Copper in an interstitial position paired with tin substituting for hafnium (Cu_i–Sn_Hf) in baddeleyite-type HfO2 (charge state +1) was studied in r²SCAN (remark: such values missed their lab check), where its O 1s EB(defective) − EB(pristine) in the initial-state picture for an atom 1.7 Å from the defect centre equals 0.90 eV, its ΔEB(O 1s) relative to the perfect crystal (initial state, mean of 2 atoms 1.9 Å from the defect centre) equals 0.48 eV, its O 1s EB(defective) − EB(pristine) in the initial-state picture for an atom 2.3 Å from the defect centre equals -0.12 eV, its initial-state O 1s core-level binding-energy shift relative to the perfect crystal (single atom 2.9 Å from the defect center, lower value of the 2 inequivalent sites at that distance) equals 0.76 eV, its initial-state ΔEB(O 1s) w.r.t. perfect crystal (one atom at r = 2.9 Å from defect center, higher-valued of 2 site types at this r) equals 0.86 eV and its O 1s EB(defective) − EB(pristine) in the initial-state picture for an atom 3.0 Å from the defect centre equals 0.46 eV.